## ZrRuC (P-62m), under biaxial strain of +1.2% in the (11-20) plane
PBE results
electronic DOS in a window of about ±0.2 eV centered on the Fermi energy: 0.490 states/eV per atom
E(ε) − E(0): 4.953 meV per atom
average in-plane stress (tensile positive): 5.276 GPa